DFT results

Task: estimate the LDA result for trigonal Ba$_{2}$LaFe$_{3}$O$_{9}$ [#164] (+1% uniaxial strain parallel to [11$\bar{2}$0]).
Answer: average transverse strain -0.247 %

Task: estimate the MEAM (force field) result for B2 TiPt [Pm-3m] (at 9 GPa) (remark: without LO-TO splitting).
Answer: ω$_{max}$(Γ) 282 cm-1

Q: What does PET-OMat-S+D3(BJ) (machine-learned potential) give for monoclinic ScSb$_{3}$SeTe$_{5}$ [#6]?
A: The V/N is 30.3 A^3/atom.

Q: What does PBE give for cubic MnCd [#221]?
A: The density of states within about 0.4 eV of the Fermi energy is 0.649 states/eV per atom, the frequency of the highest optical mode at Γ in the computed cell is 185.4 cm-1 and the maximum local spin moment is 3.732 μB.